Computed values

Task: estimate the r2SCAN result for a Zn atom (bonded to 4 O; 2.35 Å from the defect) at interstitial H (charge -1; as a hydroxyl; nearest metals Zn at 2.2 Å, Zn at 2.4 Å, Zn at 2.5 Å, In at 2.7 Å and In at 2.7 Å) in amorphous In-Zn oxide (In:Zn = 1:2) (remark: such values missed their lab check; a learned potential made the glass; metals trap two of the electrons, and in HSE06 such forms are almost never as stable as charge +1; includes a lasting rearrangement of the glass).
Answer: electric quadrupole interaction constant C_Q(⁶⁷Zn) -10.3 MHz and EFG asymmetry parameter η 0.58

Q: What does r2SCAN give for a Zn atom (bonded to 4 O at 1.91 to 2.33 Å) in amorphous phase of In-Ga-Zn-O with 1:3:6 cation stoichiometry (pristine structure from quench run 7) (remark: such values missed their lab check; a learned potential made the glass)?
A: The electric quadrupole interaction constant C_Q(⁶⁷Zn) is 33.1 MHz and the EFG asymmetry parameter η is 0.47.

Task: estimate the LAK on r²SCAN geometries result for a Zn atom (bonded to 4 O; 3.85 Å from the defect) at an O vacancy holding one H (charge +1; as H on metal; the missing O was bonded to 2 In and 1 Ga; nearest metals Ga at 1.9 Å, In at 2.3 Å, In at 2.3 Å, Zn at 3.0 Å and In at 3.7 Å) in amorphous phase of In-Ga-Zn-O with 1:2:1 cation stoichiometry (remark: such values missed their lab check; a learned potential made the glass).
Answer: electric quadrupole interaction constant C_Q(⁶⁷Zn) 18.5 MHz

Task: estimate the HSE06 on r²SCAN geometries result for a Zn atom (bonded to 4 O; 3.56 Å from the defect) at an O vacancy holding two H (charge 0; as two H on metals; the missing O was bonded to 1 Ga and 3 Zn; nearest metals Ga at 1.6 Å, Zn at 2.1 Å, Zn at 2.2 Å, Zn at 3.0 Å and Zn at 3.5 Å) in amorphous Ga-Zn oxide (Ga:Zn = 1:5) (remark: such values missed their lab check; a learned potential made the glass; includes a lasting rearrangement of the glass).
Answer: electric quadrupole interaction constant C_Q(⁶⁷Zn) 17.5 MHz

Q: What does LAK on r²SCAN geometries give for a Zn atom (bonded to 5 O; 3.56 Å from the defect) at an O vacancy holding one H (charge +1; as H on metal; the missing O was bonded to 3 Ga; nearest metals Ga at 1.9 Å, Ga at 2.0 Å, Ga at 2.3 Å, Ga at 3.4 Å and Ga at 3.4 Å) in amorphous Ga-Zn oxide (Ga:Zn = 5:1) (remark: such values missed their lab check; a learned potential made the glass)?
A: The electric quadrupole interaction constant C_Q(⁶⁷Zn) is -11.8 MHz.

Task: estimate the r2SCAN result for a Zn atom (bonded to 4 O at 1.87 to 2.45 Å) in amorphous oxide of Ga and Zn in the atomic ratio 1:2 (pristine structure from quench run 5) (remark: such values missed their lab check; a learned potential made the glass).
Answer: electric quadrupole interaction constant C_Q(⁶⁷Zn) 48.9 MHz and EFG asymmetry parameter η 0.28

Q: What does LAK on r²SCAN geometries give for a Zn atom (bonded to 4 O; 3.48 Å from the defect) at an O vacancy (charge +2; the missing O was bonded to 3 In; nearest metals In at 2.3 Å, In at 2.4 Å, In at 2.5 Å, Zn at 3.2 Å and In at 3.4 Å) in amorphous In-Ga-Zn oxide (In:Ga:Zn = 2:1:2) (remark: such values missed their lab check; a learned potential made the glass; includes a lasting rearrangement of the glass)?
A: The electric quadrupole interaction constant C_Q(⁶⁷Zn) is -18.9 MHz.

Task: estimate the r2SCAN result for a Zn atom (bonded to 4 O; 3.49 Å from the defect) at interstitial H (charge +1; as a hydroxyl; nearest metals In at 2.4 Å, Zn at 2.4 Å, In at 2.7 Å, Zn at 2.7 Å and In at 2.7 Å) in amorphous oxide of In and Zn in the atomic ratio 1:1 (remark: such values missed their lab check; a learned potential made the glass; the sign means little, as η is near 1).
Answer: electric quadrupole interaction constant C_Q(⁶⁷Zn) -12.8 MHz and EFG asymmetry parameter η 0.94

Task: estimate the r2SCAN result for a Zn atom (bonded to 4 O; 3.45 Å from the defect) at an O vacancy holding two H (charge +2; as one H on metal and a hydroxyl; the missing O was bonded to 2 In and 2 Zn; nearest metals Zn at 1.9 Å, Zn at 1.9 Å, In at 2.6 Å, In at 2.9 Å and Zn at 3.3 Å) in amorphous oxide of In and Zn in the atomic ratio 1:5 (remark: such values missed their lab check; a learned potential made the glass; the sign means little, as η is near 1).
Answer: electric quadrupole interaction constant C_Q(⁶⁷Zn) 22.0 MHz and EFG asymmetry parameter η 0.95

Task: estimate the HSE06 on r²SCAN geometries result for a Zn atom (bonded to 5 O; 3.90 Å from the defect) at an O vacancy (charge +2; the missing O was bonded to 2 In and 2 Zn; nearest metals Zn at 1.8 Å, Zn at 2.0 Å, In at 2.4 Å, In at 2.4 Å and Ga at 3.1 Å) in amorphous In-Ga-Zn oxide (In:Ga:Zn = 5:1:3) (remark: such values missed their lab check; a learned potential made the glass; includes a lasting rearrangement of the glass).
Answer: electric quadrupole interaction constant C_Q(⁶⁷Zn) 18.3 MHz

Task: estimate the HSE06 on r²SCAN geometries result for a Zn atom (bonded to 5 O; 2.65 Å from the defect) at interstitial H (charge +1; as a hydroxyl; nearest metals Zn at 2.4 Å, Zn at 2.4 Å, Zn at 2.5 Å, Zn at 2.7 Å and In at 2.7 Å) in amorphous phase of In-Ga-Zn-O with 1:1:4 cation stoichiometry (remark: such values missed their lab check; a learned potential made the glass; the sign means little, as η is near 1).
Answer: electric quadrupole interaction constant C_Q(⁶⁷Zn) -9.0 MHz

Task: estimate the LAK on r²SCAN geometries result for a Zn atom (bonded to 5 O; to 4 O without the defect; 2.65 Å from the defect) at an O vacancy holding two H (charge 0; as two H on metals; the missing O was bonded to 2 In, 1 Ga and 1 Zn; nearest metals Zn at 1.7 Å, Ga at 2.0 Å, In at 2.8 Å, In at 2.8 Å and In at 3.2 Å) in amorphous In-Ga-Zn oxide (In:Ga:Zn = 3:2:1) (remark: such values missed their lab check; a learned potential made the glass; includes a lasting rearrangement of the glass).
Answer: electric quadrupole interaction constant C_Q(⁶⁷Zn) 37.3 MHz

Task: estimate the HSE06 on r²SCAN geometries result for a Zn atom (bonded to 3 O; to 4 O without the defect; 1.78 Å from the defect) at an O vacancy (charge 0; the missing O was bonded to 1 In and 3 Zn; nearest metals Zn at 1.6 Å, Zn at 1.8 Å, Zn at 1.8 Å, In at 2.6 Å and Zn at 3.1 Å) in amorphous oxide of In and Zn in the atomic ratio 1:3 (remark: such values missed their lab check; a learned potential made the glass).
Answer: electric quadrupole interaction constant C_Q(⁶⁷Zn) 21.1 MHz

Q: What does r2SCAN give for a Zn atom (bonded to 4 O; 3.00 Å from the defect) at an O vacancy holding one H (charge -1; as H on metal; the missing O was bonded to 1 In, 1 Ga and 2 Zn; nearest metals Ga at 1.7 Å, Zn at 1.9 Å, In at 2.1 Å, Zn at 2.2 Å and Zn at 3.4 Å) in amorphous InGaZnO4 (cooled at 270 K/ps) (remark: such values missed their lab check; a learned potential made the glass; metals trap two of the electrons, and in HSE06 such forms are almost never as stable as charge +1)?
A: The electric quadrupole interaction constant C_Q(⁶⁷Zn) is 24.8 MHz and the EFG asymmetry parameter η is 0.78.

Task: estimate the r2SCAN result for a Zn atom (bonded to 4 O at 1.95 to 2.05 Å) in amorphous phase of In-Ga-Zn-O with 2:1:3 cation stoichiometry (pristine structure from quench run 3) (remark: such values missed their lab check; a learned potential made the glass).
Answer: electric quadrupole interaction constant C_Q(⁶⁷Zn) -17.4 MHz and EFG asymmetry parameter η 0.64

Q: What does r2SCAN give for a Zn atom (bonded to 4 O at 1.93 to 2.01 Å) in amorphous oxide of In and Zn in the atomic ratio 2:1 (pristine structure from quench run 5) (remark: such values missed their lab check; a learned potential made the glass; the sign means little, as η is near 1)?
A: The electric quadrupole interaction constant C_Q(⁶⁷Zn) is -13.6 MHz and the EFG asymmetry parameter η is 0.94.

Task: estimate the HSE06 on r²SCAN geometries result for a Zn atom (bonded to 5 O at 1.93 to 2.28 Å) in amorphous oxide of Ga and Zn in the atomic ratio 1:1 (pristine structure from quench run 5) (remark: such values missed their lab check; a learned potential made the glass).
Answer: electric quadrupole interaction constant C_Q(⁶⁷Zn) 20.5 MHz

Task: estimate the HSE06 on r²SCAN geometries result for a Zn atom (bonded to 5 O at 1.94 to 2.37 Å) in amorphous phase of In-Ga-Zn-O with 1:4:1 cation stoichiometry (pristine structure from quench run 8) (remark: such values missed their lab check; a learned potential made the glass; the sign means little, as η is near 1).
Answer: electric quadrupole interaction constant C_Q(⁶⁷Zn) -20.5 MHz

Task: estimate the LAK on r²SCAN geometries result for a Zn atom (neighbours O at 1.93, 1.94 and 2.05 Å; H at 1.62 Å; nearest metal Ga at 3.11 Å; 1.62 Å from the defect) at an O vacancy holding one H (charge -1; as H on metal; the missing O was bonded to 2 Ga and 1 Zn; nearest metals Ga at 1.5 Å, Ga at 1.7 Å, Zn at 2.3 Å, Ga at 3.2 Å and Ga at 3.3 Å) in amorphous phase of In-Ga-Zn-O with 1:3:2 cation stoichiometry (remark: such values missed their lab check; a learned potential made the glass; metals trap two of the electrons, and in HSE06 such forms are almost never as stable as charge +1).
Answer: electric quadrupole interaction constant C_Q(⁶⁷Zn) 23.8 MHz and EFG asymmetry parameter η 0.43

Task: estimate the r2SCAN result for a Zn atom (bonded to 5 O; 2.56 Å from the defect) at interstitial H (charge -1; as a hydroxyl; nearest metals Zn at 2.3 Å, Zn at 2.6 Å, In at 2.7 Å, In at 2.7 Å and In at 3.0 Å) in amorphous oxide of In and Zn in the atomic ratio 5:1 (remark: such values missed their lab check; a learned potential made the glass; it may ionize in a larger cell; metals trap two of the electrons, and in HSE06 such forms are almost never as stable as charge +1; includes a lasting rearrangement of the glass).
Answer: electric quadrupole interaction constant C_Q(⁶⁷Zn) 24.6 MHz and EFG asymmetry parameter η 0.11

Q: What does LAK on r²SCAN geometries give for a Zn atom (bonded to 4 O; 2.90 Å from the defect) at interstitial H (charge -1; as a hydroxyl; nearest metals Ga at 2.3 Å, Zn at 2.4 Å, Ga at 2.5 Å, Ga at 2.5 Å and Zn at 2.7 Å) in amorphous oxide of Ga and Zn in the atomic ratio 2:1 (remark: such values missed their lab check; a learned potential made the glass; metals trap two of the electrons; includes a lasting rearrangement of the glass)?
A: The electric quadrupole interaction constant C_Q(⁶⁷Zn) is -30.1 MHz.

Q: What does LAK on r²SCAN geometries give for a Zn atom (bonded to 5 O; 3.69 Å from the defect) at an O vacancy holding two H (charge +2; as one H on metal and a hydroxyl; the missing O was bonded to 4 In; nearest metals In at 2.1 Å, In at 2.3 Å, In at 2.3 Å, In at 2.6 Å and Ga at 3.5 Å) in amorphous phase of In-Ga-Zn-O with 3:1:2 cation stoichiometry (remark: such values missed their lab check; a learned potential made the glass)?
A: The electric quadrupole interaction constant C_Q(⁶⁷Zn) is 18.6 MHz.

Q: What does r2SCAN give for a Zn atom (bonded to 4 O; 3.89 Å from the defect) at an O vacancy with one H 2.1 Å away (charge -1; as H on metal; the missing O was bonded to 2 Ga and 1 Zn; the metals nearest to the vacant site are Ga at 1.4 Å, Ga at 1.4 Å, Zn at 2.1 Å, In at 3.1 Å and Zn at 3.1 Å) in amorphous phase of In-Ga-Zn-O with 1:1:2 cation stoichiometry (remark: such values missed their lab check; a learned potential made the glass; metals trap two of the electrons, and in HSE06 such forms are almost never as stable as charge +1; the sign means little, as η is near 1)?
A: The electric quadrupole interaction constant C_Q(⁶⁷Zn) is -17.4 MHz and the EFG asymmetry parameter η is 0.95.